DFT results

Compound	Case	Functional	Remark	Result
thermal ALD of rhodium films on the (111) face of rhodium by successive exposures to [Rh(η5-C5H4Et)(η4-1,3-cyclohexadiene)], NH3 and H2	doses: 10 Pa for 2 s then 100 Pa for 10 s then 100 Pa for 10 s, with 5 s purges, chd: 1,3-cyclohexadiene	a mean-field microkinetic model on rev-vdW-DF2 (worse than guessing on published processes)	this model missed its lab check; the model has no sink for the precursor's carbon, so any that stays limits growth; no growth of Rh; that may be false, as this functional puts deposition too far uphill	net per-cycle Rh growth at 100 °C 0.00 atoms/nm²
thermal ALD of RhSi on Si-terminated MnP-type RhSi(011) (b < a < c) using Rh(CH2CHCH2)(CO)2 followed by SiH2Cl2	doses: 10 Pa for 2 s then 100 Pa for 10 s, with 5 s purges	a mean-field microkinetic model on r2SCAN+rVV10//rev-vdW-DF2 (worse than guessing on published processes)	this model missed its lab check; growth from the precursor alone may be false; the model has no sink for the precursor's carbon, so any that stays limits growth; some by-products' volatility is assumed; self-limited growth, off the film's composition, with solid C favoured	net per-cycle Rh growth at 300 °C 1.8 atoms/nm²; net per-cycle Si growth at 300 °C 0.40 atoms/nm²